First-principles data

Q: What does DD-r2SCAN give for Mg on Si's site next to interstitial Li in α-quartz SiO2 (P3221) (net spin 2 μB at charge +1 and 1 μB at charge 0) (remark: the spin is unsure; such values missed their lab check)?
A: The E_rel (q = +1, from the q = 0 geometry) is 1.51 eV, the S (q = +1, from the q = 0 geometry) is 29, the ħω_eff, charge state q = +1, along the +1/0 configuration coordinate is 45 meV, the E_rel (q = 0, from the q = +1 geometry) is 1.62 eV, the S (q = 0, from the q = +1 geometry) is 27 and the ħω_eff, charge state q = 0, along the +1/0 configuration coordinate is 53 meV.

Q: What does r2SCAN on HSE06 geometries give for Pb substituting for Hf in m-HfO₂ (charge -1, spin 1/2, about C1 symmetry, nucleus: Hf with 7 O at 1.99 to 2.25 Å, 3.93 Å from the atom with the most spin) (remark: this charge is never the stable one; the isotropic part lacks core polarization)?
A: The ¹⁷⁷Hf Fermi contact hyperfine interaction is 5.06 MHz and the dipolar ¹⁷⁷Hf hyperfine coupling constant T (A∥ = a_iso + 2T) is 0.78 MHz.